α-cristobalite SiO2(101) with 4.9 single silanols per nm², S atom (in Cl3HSW; bonded to H and W) of the adsorbed product of the step O-WCl4* + H2S → O-WCl3(SH)* + HCl (earlier: WCl5 binds at O-H and loses Cl as HCl), coverage 0.61 per nm² / PBEsol ΔSCF on r²SCAN+rVV10 geometries (remark: not checked against measurements; the product may have lower forms) / S 2p3/2 chemical shift referenced to the sulfur atom bonded to 2 H in the free H2S molecule: -1.13 eV
a-HfO2 functionalized with OH at 6.7 groups/nm², S atom (in a molecule with no bond to the surface; bonded to 3 O and C) of intact adsorbed MeSO3H, areal coverage of 0.84 per square nanometer / r²SCAN ΔSCF on r²SCAN+rVV10 geometries (remark: not checked against measurements; one small patch, and a learned potential made the glass; at best metastable, as a reacted form is lower) / EB(S 2p3/2) − EB(S 2p3/2, S bonded to 3 O and C in gas-phase MeSO3H): -1.58 eV / initial-state part of the S 2p3/2 shift (relative to S bonded to 3 O and C in gaseous MeSO3H): -0.33 eV / final-state (screening) part of the S 2p3/2 shift (relative to S bonded to 3 O and C in gaseous MeSO3H): -1.25 eV
clean In2O3(111) (bixbyite, space group Ia-3), S atom (in SH; bonded to H, and to 2 In of the surface) of reacted H2S (split into SH (on In) and H (on O)), areal coverage of 0.56 per square nanometer / r²SCAN ΔSCF on r²SCAN+rVV10 geometries (remark: not checked against measurements; other products may be lower) / S 2p3/2 chemical shift referenced to the sulfur atom bonded to 2 H in the free H2S molecule: -2.84 eV / S 2p3/2 initial-state shift vs. S bound to 2 H in H2S(g): -0.11 eV / S 2p3/2 core-level shift minus its initial-state part, relative to S bonded to 2 H in gas-phase H2S: -2.73 eV
bare C54-phase TiSi2(001), S atom (bonded to Si and Ti of the surface) of reacted SO2 (split into 2 × O (on Si and Ti) and S (on Si and Ti)), areal coverage of 0.64 per square nanometer / r²SCAN ΔSCF on r²SCAN+rVV10 geometries (remark: not checked against measurements; the thin slab distorts; the surface is metastable, as it has a lower form; other products may be lower) / S 2p3/2 BE shift from S with 2 bonded O neighbors in SO2 vapor (WF of the adsorbate-free surface added): -10.27 eV / S 2p3/2 binding-energy shift excluding final-state relaxation, with the pre-adsorption surface work function added (reference: S bonded to 2 O in gas-phase SO2): -5.43 eV / final-state (FS) term of the S 2p3/2 CLS (ref. S bound to 2 O in SO2 gas, adsorbate-free surface WF added): -4.84 eV